Simulation summary

## Ge2VF8 [C2/m], neutral F vacancy (next to 1 V), 33-atom cell
r2SCAN+D3(BJ) results
net spin moment of the cell: 4 μB
largest spin moment on one atom: 1.324 μB

## ZrP2O6F2 [P-3m1, trigonal], free-standing 2D crystal, 2-layer stack
r2SCAN+D3(BJ) results
cleavage energy: 0.28 J/m2

## potassium tribromide(11-20) [R-3m, rhombohedral], film thickness 10.6 Å
HISS results
ionization energy: 7.50 eV

## Ba2Cu4Zn5 [C2/m, monoclinic], substitutional platinum on the copper site (next to 2 Cu and 4 Zn), dopant: Pt, 12.5%
PBEsol results
density of states within about 0.4 eV of the Fermi level: 0.451 states/eV per atom

## ordered Al0.75Ga0.25SnTe [Pm, monoclinic]
HSE06+D3(BJ) results
calculated band gap: 0.23 eV

## BaMgGa3, (100) film, about 14 Å thick
HISS results
calculated band gap: 0.00 eV

## BaPt4In6(001) [I-42m, tetragonal], film thickness 14.9 Å
mBEEF results
density of states within about 0.2 eV of the Fermi level: 0.487 states/eV per atom

## InGaSe3 [Cmc2_1, orthorhombic]
PET-OMat-S+D3(BJ) (machine-learned potential) results
formation energy: -0.54 eV/atom